Calculated properties

1. cubic Al (aluminium) (Fm-3m, No. 225), N–vacancy complex, N next to 4 Al, including the vacancy's formation, N taken from NH3 with release of H2: r2SCAN+rVV10 on rescaled r2SCAN geometries (remark: not checked against measurements; a site further from the vacancy may bind it more) solution energy E_sol excluding zero-point energy 0.92 eV, E_sol incl. r2SCAN ZPE 0.51 eV
2. bixbyite diindium trioxide (Ia-3, No. 206), sulfur-on-oxygen substitution (S_O), net spin 0 μB at charge +4 and 1 μB at charge +3, in a metastable form at charge +4: HISS (remark: the same atoms are lower as another defect; a lower electronic state was found; one charge is never the lowest (negative U); from an extrapolated curve; such values missed their lab check) reorganisation energy λ for q = +3, starting at the q = +4 equilibrium geometry 3.38 eV
3. amorphous Si3N4 surface with 4.3 NH2 nm⁻² and 4.3 NH nm⁻², reaction [C8H17O3P]H* + MoCl5 → [C8H17O3P]MoCl4* + HCl at a full inhibitor layer of octylphosphonic acid (bound by OctPO3H2 + NH2* → PC8H18O3* + NH3; 4.3 per nm²), 1.16 nm² cell: r2SCAN+rVV10 (remark: not checked against measurements; a chelated product may be lower; its edge-sharing tetrahedra may be unusually reactive; one patch of a glass that a learned potential made; the slab has a lower form) E(separated products) − E(separated reactants) 2.00 eV
4. CoH(PF3)4/CoSi(100) adsorption system (Co/Si-terminated, precovered with 15.4 Si atoms nm⁻²), 1.56 nm² cell: rev-vdW-DF2 (remark: the layer is metastable) adsorbate net charge from Bader charge analysis -0.20 e, work function shift upon adsorption 0.09 eV, highest harmonic wavenumber of the adsorbate 1655 1/cm
5. Si4O5N2 in the amorphous state, one Ne atom, at one cell's bottleneck, in a ring of 6 Si, 1 N and 5 O atoms, centred 2.07 Å from the nearest atom of the undisturbed glass, closest contact Ne to O 2.35 Å, at the transition state: r2SCAN+rVV10 (remark: a learned potential made the glass) maximum guest harmonic frequency in the frozen-host approximation 320 1/cm, ω_harm of the guest (2nd highest mode, fixed host) 210 1/cm
6. Ta(NH)Cl* isomerization to Ta(HCl)N* on ε-TaN(10-11) (N termination): r2SCAN+rVV10//rev-vdW-DF2 (remark: this method puts whole depositions too far uphill) energy of reaction with all species adsorbed separately 2.54 eV
7. amorphous SiO2 with 4.1 OH per nm², reaction [C4H7O2]* + HfCl4 → Cl* + [C4H7O2]HfCl3 at a full inhibitor layer of butanoic acid (bound by nPrCOOH + OH* → C4H7O2* + H2O; 3.4 per nm²), less one molecule per cell,, 1.45 nm² cell: r2SCAN+rVV10 (remark: not checked against measurements; one patch of a glass that a learned potential made; the separated products may be too high; the slab has a lower form) E(separated products) − E(separated reactants) 0.57 eV
8. sublimation 1/2 Al2(dmae)2Cl4(s) → AlC4Cl2H10NO(g), molecular crystal, space group P21/c, 2 formula units per primitive cell, hypothetical packing copied from the Ga analogue: rev-vdW-DF2 (remark: this method missed its lab check on differences between like compounds; probably too high, as the crystal has no thermal expansion or disorder) ΔS_subl (T = 298 K, P = 1 bar) 209 J/(mol K)
9. asymmetric 10.9° tilt grain boundary about [0001], (1 -2 1 0)/(1 -3 2 0) in hcp Ru: r2SCAN (remark: a lower structure may exist) area-normalised excess volume 0.19 angstrom, minimum Ru-Ru distance 2.40 angstrom
10. InGaZnO4 in the amorphous state, H atom (of a hydroxyl; nearest O at 0.989 and 1.70 Å; its O has Zn at 1.92 Å (which has 3 O), Zn at 2.15 Å (5 O), In at 2.18 Å (7 O)) at interstitial H (charge -1; as a hydroxyl; nearest metals Zn at 2.5 Å, Zn at 2.6 Å, In at 2.6 Å, In at 2.8 Å and Ga at 2.9 Å): HSE06 on r2SCAN geometries (remark: such values missed their lab check, which had only other elements; a learned potential made the glass; metals trap two of the electrons, and in HSE06 such forms are almost never as stable as charge +1; includes a lasting rearrangement of the glass) NQCC C_Q for ²H 0.216 MHz, electric field gradient asymmetry parameter 0.07
11. PH3 on a tetragonal MoSi2(110) surface terminated by both Mo and Si atoms: optB88-vdW//rev-vdW-DF2 (remark: the same calculation in rev-vdW-DF2 missed its lab check) adsorption energy E_ads (negative = bound) -1.52 eV
12. gas-phase dissociative electron attachment e⁻ + GaMe2(NEtMe) → GaMe2⁻ + NEtMe: r2SCAN-D4//ωB97X-D3(BJ) (remark: not checked against measurements) Eth (thermochemical, 0 K) 2.26 eV
13. anatase TiO2 with 2 Sr for Ti and 2 O vacancies in 8 formula units, lowest arrangement found, stress-free, space group P-1, the ideal anatase cell's axes a ≤ b, single domain at 0 K and fixed strain: LDA (remark: the same calculation in r2SCAN+rVV10 missed its lab check; the anatase cell is probably only metastable; the anatase cell is partly reconstructed) lowest principal value of the static dielectric constant κ 11.1, intermediate principal value of the static permittivity tensor 13.9, largest eigenvalue of the static dielectric tensor 16.4
14. Y,Nb-codoped polar orthorhombic HfO2 (Pca2₁) with 3.12% Y and 3.12% Nb on the cation sites, stress-free, one quasi-random Hf30YNbO64 cell, lowest unconstrained path found for polarization reversal in 32 formula units: PBEsol (remark: not checked against measurements) ΔEsw (switching barrier) 56.9 meV per formula unit
15. monoclinic hafnium(IV) oxide (P21/c, No. 14), lithium in an interstitial position (Li_i): HSE06 (remark: a lower state may be missing; the carriers may be the host's own; the host's gap may be too narrow; this method missed its lab check) E(+1/0) - E_VBM 5.43 eV, E_CBM - E(+1/0) 0.25 eV
16. adsorbed AlH(CH3)Cl on Al/Ir-terminated IrAl(110): rev-vdW-DF2 (remark: this method missed its lab check on binding energies; a bond is so stretched that an adsorbate may be little more than its pieces) adsorption free energy in the harmonic approximation at 200 °C and 10 Pa -1.71 eV, adsorption free energy in the harmonic approximation at 300 °C and 10 Pa -1.45 eV, adsorption free energy in the harmonic approximation at 400 °C and 10 Pa -1.19 eV
17. Ti2InC MAX phase: r2SCAN + Boltzmann transport (remark: this method missed its lab check) electrical resistivity due to phonon scattering at 373 K, current along a 11.6 μΩ·cm, c-axis phonon-limited resistivity at 373 K 56.6 μΩ·cm, direction-averaged phonon-limited resistivity at 373 K 15.8 μΩ·cm
18. Al(C2H5)F(ads) → Al(C2H5)(ads) + F(ads) on Al-terminated Al3Ta(110): rev-vdW-DF2 dTS(Al-F), breaking bond 2.59 angstrom, absolute value of the transition-state imaginary frequency, frozen slab 98 1/cm, net Bader charge on the adsorbate in the activated complex -0.58 e, ZPVE correction to the forward barrier height -0.02 eV
19. a free-standing (-101) film of 8 cation layers cut from monoclinic (P21/c) Hf0.5Zr0.5O2, Hf and Zr in alternate planes, with 2 × (O replaced by 2 F) on each face per 35 Å² cell: one-shot HSE06 on r2SCAN+rVV10 orbitals and geometries (remark: this method missed its lab check; the k-mesh can miss a band edge) IP (bulk VBM, average of both sides) 9.94 eV
20. Si–Si scission of Si(SiH3)F2-SiH3 (a cluster representing silicon) by HF in combination with HCl in aqueous medium, 3 further explicit waters, etchant at 1 mol/L, its parts already together, an alternative to the lowest path found, direct path with no adduct: PBE0-D3(BJ)/SMD//B3LYP-D4 (remark: this method missed its lab check) largest free energy barrier at 25 °C measured from the reactants or any preceding minimum 113.5 kJ/mol
21. Ge (germanium), fluorine-vacancy pair (F_i–v_Ge), net spin 2 μB at charge -1 and 1 μB at charge -2: HISS (remark: the spin is unsure; this method missed its lab check) E(−1/−2) - E_VBM 0.78 eV, E_CBM - E(−1/−2) 0.28 eV
22. the gas-phase dissociative electron attachment e⁻ + SnClI → SnI + Cl⁻: PBE0-D3(BJ)//ωB97X-D3(BJ) (remark: not checked against measurements) Eth (thermochemical, 0 K) 0.29 eV
23. formation of [In(C2H3O2)2(H2O)4]⁺ from [In(C2H3O2)(H2O)5]²⁺ and C2H3O2⁻ with release of H2O in aqueous solution, ligand, in any protonation state: acetate: r2SCAN-D4/SMD//B3LYP-D4 with no outer waters (remark: the same calculation in ωB97M-V/SMD missed its lab check; the method's mean absolute error on like measurements is 8.8 log units) log stability constant (log₁₀ K) at 25 °C 11.0
24. pristine Mo(110), surface Mo atom (bonded to 10 Mo, and to N of the adsorbate; level with the adsorbate-free surface's top heavy atom) beside intact adsorbed trisilylamine, coverage 0.89 per nm²: r2SCAN ΔSCF on r2SCAN+rVV10 geometries (remark: its lab check passed, but had no case like this; partly dissociated, with a bond stretched by over 18%; at best metastable, as a reacted form is lower) EB(Mo 3d5/2) (EF = 0, calibrated to one experimental line) 227.82 eV, Mo 3d5/2 CLS relative to the substrate component -0.07 eV, ΔBE_initial(Mo 3d5/2) vs. substrate peak 0.04 eV, final-state component of the Mo 3d5/2 CLS (referenced to the substrate line) -0.11 eV
25. organosilicate glass (SiCOH) with one methyl group to three Si (modelled as Si30C10O55H30), reaction Si-O + HCl → Si-Cl + H-O of one molecule with one Si-O bond, at one 1.62 Å bond picked as typical, with the attacked Si bonded to 4 O, and the leaving O to 2 Si at an angle of 137° to the bond: PBE0-D3(BJ) on r2SCAN+rVV10 geometries (remark: the glass is a bond-switching model) calculated supercell bandgap at the Γ point prior to insertion of the molecule 7.95 eV, calculated reactant-state energy gap of the cell at the Gamma point (molecule alongside) 7.83 eV, calculated Eg (supercell, Γ, product state) 7.97 eV
26. amorphous In-Ga-Zn-O (In:Ga:Zn = 1:2:1), Ga atom (bonded to 4 O; 3.18 Å from the defect) (the lower in coupling of 2 such) at interstitial H (charge +1; as a hydroxyl; nearest metals Zn at 2.5 Å, Zn at 2.5 Å, Zn at 2.5 Å, Ga at 3.2 Å and Ga at 3.2 Å): LAK on r2SCAN geometries (remark: such values missed their lab check; a learned potential made the glass) ⁷¹Ga quadrupole coupling constant (C_Q) 11.6 MHz
27. amorphous indium-zinc oxide (2:1 In:Zn), In atom (bonded to 6 O at 2.11 to 2.34 Å), defect-free, quenched sample 1: r2SCAN (remark: such values missed their lab check, which had only other elements; a learned potential made the glass) QCC C_Q for In-115 192 MHz, electric field gradient asymmetry parameter 0.27
28. Si(111), with one Cl on each top Si atom, etch step (*Si)3SiCl + Cl(g) → (*Si)2SiCl2 + *Si• (Cl• breaking the Si-Si back bond), 1.15 nm² cell: r2SCAN+rVV10 (remark: this method missed its lab check on barriers; its electronic state is in doubt; semilocal DFT tends to lower or remove radicals' barriers; the etchant has already bound at the start; the saddle covers only part of the step; the saddle may be that of another motion) Eb,rev 0.14 eV
29. Ti–Cr pair (neutral atoms, isolated), lowest electronic state found, relative to the separate atoms: scalar-relativistic MP2 (remark: not checked against measurements; far from CCSD(T), as second order isn't enough) two-body interaction energy at 1.1 Å separation 24.62 eV, two-body interaction energy at 1.2 Å separation 9.561 eV, two-body interaction energy at 1.3 Å separation 0.186 eV, two-body interaction energy at 1.8 Å separation -5.866 eV
30. C15 NaPt2 (Fd-3m, No. 227), r2SCAN structure: HSE06 + Boltzmann transport with a constant mean free path (remark: the same calculation in r2SCAN missed its lab check) ordinary Hall effect (OHE) coefficient at 295 K (weak field, negative for electrons) 1.87 ×10⁻¹⁰ m³/C
31. amorphous Al2O3 with 7.2 OH per nm², reaction HfCpCl3 → Hf(C5H5)Cl2* + Cl* (with one of the surface's OH pulled off it and onto the Hf in the product's settled form; HfCpCl3 = trichloro(cyclopentadienyl)hafnium), 1.11 nm² cell, gas at 10 Pa: transition-state theory on optB88-vdW//r2SCAN+rVV10 (remark: r2SCAN+rVV10 missed its lab check on sticking probabilities; includes a surface proton's move; one patch of a glass that a learned potential made; other bonds change too; the saddle may be that of another motion; the slab has a lower form) log10 of the forward rate constant from the adsorbed state (s⁻¹) at 250 °C 2.5
32. a Se vacancy with added 2 F near the interface of amorphous HfO2 on monolayer WSe2, 1.6 Å into the monolayer WSe2 from interface 1: TASK (remark: one site in one model; one charge is only metastable; the same calculation in HSE06 missed its lab check) thermodynamic charge transition level ε(-1/-2) relative to the valence band maximum of monolayer WSe2 1.76 eV, thermodynamic charge transition level ε(-2/-3) relative to the valence band maximum of monolayer WSe2 1.85 eV, thermodynamic charge transition level ε(-3/-4) relative to the valence band maximum of monolayer WSe2 2.00 eV